DFT results

1. F-transfer step from adsorbed SiHF₂ to the Ir(100) surface, SiHF₂* → SiHF* + F*: optB88-vdW//rev-vdW-DF2 (remark: not checked against measurements) surface reaction energy ΔE, each adsorbate in its own cell 0.72 eV
2. the reaction W(C6H6)* → W(cyclo[CCHCHCHCHCH])* + H* on W(110): rev-vdW-DF2 (remark: this method puts whole depositions too far uphill; an adsorbate's ring lies on the surface, and has nearly left its metal) surface reaction energy ΔE, each adsorbate in its own cell -0.55 eV
3. reaction ZrCp2Cl* + Al(CH3)3Cl* → Zr(CH3)Cp2Cl* + Al(CH3)2Cl* on Al-terminated D023-ZrAl3(110): rev-vdW-DF2 (remark: this method puts whole depositions too far uphill) surface reaction energy ΔE, each adsorbate in its own cell -0.05 eV
4. elementary step HCHO* → HCO* + H* on the Rh(111) surface precovered by 2.5 Me-amd nm⁻², 1.57 nm² cell, Me-amd: N,N'-dimethylacetamidinate: rev-vdW-DF2 (remark: not checked against measurements) surface reaction energy ΔE, each adsorbate in its own cell -0.55 eV
5. reaction AlCpCl* → AlCl* + (Cp)* on Al/Cu-terminated θ-CuAl2(101): RPBE//rev-vdW-DF2 (remark: this method puts whole depositions too far uphill) surface reaction energy ΔE, each adsorbate in its own cell 0.15 eV
6. bare bixbyite Y₂O₃(111) surface, ligand transfer O* + CF4 → O-CF3* + F*, which hands F to a top Y atom (originally bonded to 5 O), cell area 1.94 nm²: ωB97M-V//r2SCAN+rVV10 (remark: not checked against measurements; the ligand ends on another atom) energy change from the separated reactants to the product -3.47 eV
7. Si(100)-(2×1), with one OH and one H on each dimer, and every OH on the same side of the row, reaction O-H* + O-Sn(NMe2)3* → (O)2Sn(NMe2)2* + HNMe2 (later ligand exchange; following O-H* + Sn(NMe2)4 → O-Sn(NMe2)3* + HNMe2; the grafted Sn is bonded to one O of the surface), 1.18 nm² cell: RPBE//r2SCAN+rVV10 (remark: not checked against measurements; may be largely strain) energy of reaction including desorption of the gaseous product -0.37 eV, reaction energy to the adsorbed products, before desorption 0.00 eV, desorption energy of the gaseous byproduct -0.37 eV
8. F/Si₀.₅Ge₀.₅(100)-(2×1) at a coverage of one F on each dimer atom, etch step (*Ge)(*Si)GeF2 + F2(g) → (*Ge)GeF3 + *SiF (F2 breaking the Ge-Si back bond; once the site has reacted with 1 F2), the Ge whose 2.40 Å bond is severed, initially bonded to F (1.72, 1.78 Å), Si (2.40 Å) and Ge (2.43 Å), simulation cell of 1.22 nm²: HSE06-D3(BJ)//r2SCAN+rVV10 (remark: not checked against measurements; one random arrangement of the alloy) E(product) − E(separated reactants) at the best site found -6.53 eV
9. SiH₂Cl₂* → SiH₂Cl* + Cl* on I-precovered, Si-terminated Mo₃Si(110) (5.9 I/nm²), A = 1.35 nm²: RPBE//rev-vdW-DF2 (remark: not checked against measurements; an adsorbed state may be short-lived) surface reaction energy ΔE, each adsorbate in its own cell 2.41 eV
10. the reaction SiH2I2* → SiHI2* + H* on Si-terminated NbSi2(10-12) precovered with 3.9 N(CH3)2 per nm², 1.53 nm² cell: r2SCAN+rVV10//rev-vdW-DF2 (remark: not checked against measurements; an adsorbed state may be short-lived; it may split as it lands; the surface itself rearranges; a bond is so stretched that an adsorbate may be little more than its pieces; the layer rearranges into a higher form than its reference, and a lower one may exist) surface reaction energy ΔE, each adsorbate in its own cell -0.79 eV
11. H₂O* → OH* + H* on Ru(0001) precovered with 1.3 hfac nm⁻², 1.59 nm² cell, hfac: hexafluoroacetylacetonate: RPBE//rev-vdW-DF2 (remark: not checked against measurements) surface reaction energy ΔE, each adsorbate in its own cell 0.01 eV
12. amorphous Si3N4 with 4.3 F and 4.3 NH per nm², etch step (*N)SiF3 + Cl(g) → *N• + SiClF3(g) (Cl• breaking the last Si-N back bond, from the Si side; once the site has reacted with 2 HF), one Si at the site coordinated before the step to F at 1.57, 1.58 and 1.58 Å and N at 1.67 Å, 1.16 nm² simulation cell: rev-vdW-DF2//r2SCAN+rVV10 (remark: not checked against measurements; its edge-sharing tetrahedra may be unusually reactive; one patch of a glass that a learned potential made; one site of one small amorphous model; the surface is metastable, as it has a lower form; without the halogen atom's spin-orbit coupling) overall reaction energy, separated reactants to separated products 0.23 eV
13. reaction ZrF₃* → ZrF₂* + F* on Si-terminated ZrSi₂(021) (axes c < a < b): RPBE//rev-vdW-DF2 (remark: this method puts whole depositions too far uphill) surface reaction energy ΔE, each adsorbate in its own cell 0.26 eV
14. elementary step CH₃C(O)CHCCH₂* → CH₂CCHC(CH₂)O* + H* at the Al/Ru-terminated (110) surface of RuAl: RPBE//rev-vdW-DF2 (remark: not checked against measurements) surface reaction energy ΔE, each adsorbate in its own cell 0.16 eV
15. fragmentation of adsorbed SiI₂CH₃ into CH₃ and SiI₂ adspecies on Si-terminated Mo₅Si₃(110): optB88-vdW//rev-vdW-DF2 (remark: not checked against measurements) surface reaction energy ΔE, each adsorbate in its own cell -0.21 eV
16. InGaZnO₄ in non-crystalline form, reaction Ga-O + CH3OH → Ga-OCH3 + H-O of one molecule with one Ga-O bond, for one 1.84 Å Ga–O bond chosen for its low-energy transition state, attacked Ga coordinated by 4 O, leaving O by 3 Ga, Ga–O–Ga angles 114° and 152° to that bond: r2SCAN+rVV10 (remark: this method missed its lab check on reaction energies; a learned potential made the glass; other bonds change too; the search is unsure in glasses with a metal; the attacked bond doesn't fully break) product-state energy with the free molecule plus empty glass as the zero of energy (negative = more stable) 0.46 eV
17. reaction AlH(N(CH3)3)* → AlH* + N(CH3)3* on Al/Cu-terminated η2-CuAl(001) (axes b < c < a): optB88-vdW//rev-vdW-DF2 (remark: this method puts whole depositions too far uphill) surface reaction energy ΔE, each adsorbate in its own cell -0.18 eV
18. GeSe₂ in non-crystalline form, reaction Ge-Se + HCl → Ge-Cl + H-Se of one molecule with one Ge-Se bond, one typical bond, r = 2.36 Å, θ(Ge–Se–Ge) = 102°, nearest neighbors of attacked Ge: 4 Se, of leaving Se: 2 Ge: r2SCAN+rVV10 (remark: this method missed its lab check on reaction energies; a learned potential made the glass) product-state energy with the free molecule plus empty glass as the zero of energy (negative = more stable) 0.39 eV
19. elementary step SiICH₃* → CH₃* + SiI* over Si/Ti-terminated C54-TiSi₂(131) with lattice axes ordered a < b < c: optB88-vdW//rev-vdW-DF2 (remark: not checked against measurements) surface reaction energy ΔE, each adsorbate in its own cell -0.24 eV
20. a-SiCN:H (21 at.% H, Si₄₆N₃₂C₂₆H₂₈), reaction Si-H + HCl → Si-Cl + H2 of one molecule with one Si-H bond, one 1.5 Å bond sampled as typical, leaving H initially bonded to 1 Si, attacked Si lying 1.50 Å from its H neighbour and 1.82, 1.84 and 1.88 Å from its three C neighbours: r2SCAN on r2SCAN+rVV10 geometries (remark: the same calculation in r2SCAN+rVV10 missed its lab check on reaction energies; the glass is a bond-switching model; this glass's gap and easiest reactions may be those of defects) ΔE_rxn (vs. free molecule + empty glass, by-product removed to the gas phase, negative = favourable) -0.50 eV
21. the reaction cyclo[CH(SiH2)CHCHCHCH]* → (Cp)* + SiH2* on Mo/Si-terminated tetragonal MoSi2(110): optB88-vdW//rev-vdW-DF2 (remark: not checked against measurements) surface reaction energy ΔE, each adsorbate in its own cell 0.10 eV
22. GeSe in non-crystalline form, reaction Ge-Ge + H2 → Ge-H + H-Ge of one molecule with one Ge-Ge bond, single site chosen for a low-energy TS: bond length 2.65 Å, Ge under attack bound to 2 Se and 2 Ge, departing Ge bound to 2 Se and 2 Ge with angles of 92°, 114° and 116° to that bond: PBE0-D3(BJ) on r2SCAN+rVV10 geometries (remark: the same calculation in r2SCAN+rVV10 missed its lab check on reaction energies; a learned potential made the glass) product-state energy with the free molecule plus empty glass as the zero of energy (negative = more stable) 0.66 eV
23. elementary step CH₃OH* → CH₂OH* + H* on (CH₃)₃CN-covered Mo(110) with 2.9 preadsorbed (CH₃)₃CN per nm², A = 1.75 nm²: rev-vdW-DF2 (remark: not checked against measurements) surface reaction energy ΔE, each adsorbate in its own cell -0.71 eV
24. low-cristobalite SiO₂(101) carrying 4.9 single (Q³) SiOH groups per 100 Å², reaction O-GaMe2* + MeNH2 → O-GaMe(NHMe)* + CH4 (co-reactant's ligand exchange; following O-H* + GaMe3 → O-GaMe2* + CH4; the grafted Ga is bonded to one O and one OH of the surface), simulation cell of area 1.63 nm²: HSE06-D3(BJ)//r2SCAN+rVV10 (remark: not checked against measurements) overall reaction energy ΔE (isolated reactants → isolated products) -0.36 eV, reaction energy from separated reactants to separated products at the most favorable site found -0.76 eV, ΔE_rxn from separated reactants to products still adsorbed on the surface -0.50 eV, desorption energy of the gaseous byproduct 0.14 eV